DFT results

crystal & space group & system & method & remark & surface energy [J/m²] \\
\hline
ZnWO4 & P2/c & (010) surface & DFT-r2SCAN & - & 0.47 \\
Mg2Al2Si6C7O3(11-22) & No. 164 & - & r2SCAN+rVV10 & - & 2.90 \\
Cs2Ti3Bi4Se(0001) & No. 166 & - & r2SCAN+rVV10 & - & 0.16 \\
Mg11InSe8S4(001) & No. 1 & - & DFT-r2SCAN & - & 0.53 \\
Ac3GeN(110) & No. 221 & - & DFT-r2SCAN & - & 0.77 \\
BaAuInS3(132) & No. 63 & - & r2SCAN+rVV10 & - & 0.44 \\
CaPbS2(10-17) & No. 166 & - & r2SCAN+rVV10 & - & 0.54 \\
LaCuBi2(102) & No. 129 & - & r2SCAN+rVV10 & - & 0.87 \\
Fe4Ni5Al10 & P4/m & (100) surface & DFT-r2SCAN & - & 2.00 \\
CsAgTe(001) & No. 51 & - & r2SCAN+rVV10 & - & 0.18 \\
Y6Pt7Ag & R-3 & (3-2-12) surface & DFT-r2SCAN & - & 1.22 \\
Ba10As2Se7(010) & No. 14 & - & DFT-r2SCAN & may be polar & 0.56 \\